EtOH adsorbed on GaN(10-10), with one F on each top Ga and one H on each top N, coverage 1.01 per nm², intact by r2SCAN+rVV10 → deformation energy of the substrate 0.09 eV, distortion energy of the adsorbate, E_dist,ads 0.02 eV, adsorbate-surface interaction energy E_int at the adsorbed geometry -1.03 eV, nonlocal vdW term of the adsorption energy -0.24 eV
Ti(OiPr)4 adsorbed on fluorinated bixbyite In2O3(111), with 3.4 bridging F per nm², intact molecule, surface coverage 0.56 nm^-2 by r2SCAN+rVV10 (remark: a bond of the surface opens) → deformation energy of the substrate 0.38 eV, distortion energy of the adsorbate, E_dist,ads 0.83 eV, adsorbate-surface interaction energy E_int at the adsorbed geometry -4.13 eV, nonlocal vdW term of the adsorption energy -1.01 eV